First-principles data

rev-vdW-DF2 run on reaction between adsorbed Ti(CH3)2 and adsorbed H giving adsorbed Ti(CH3) and adsorbed CH4 on Si-terminated C49-TiSi2(021) (indexed with a < c < b) (remark: the barrier may be far too high, as the path may not begin at the reactant's lowest pose; the path may not begin at the reactant's pose) finished: length of the breaking Ti-C bond in the transition state = 2.24 angstrom, transition-state C–H distance for the bond being formed = 1.69 angstrom, TS imaginary mode frequency with a frozen slab (absolute value) = 590 cm^-1, q_ads(TS), net Bader charge = 0.13 e, ZPE difference between transition state and initial state = -0.07 eV
rev-vdW-DF2 run on surface step Ti(CH3)(ads) → Ti(ads) + CH3(ads) on TiN(100) with mixed N/Ti termination finished: length of the breaking Ti-C bond in the transition state = 4.03 angstrom, TS imaginary mode frequency with a frozen slab (absolute value) = 80 cm^-1, q_ads(TS), net Bader charge = 0.05 e, ZPE difference between transition state and initial state = 0.00 eV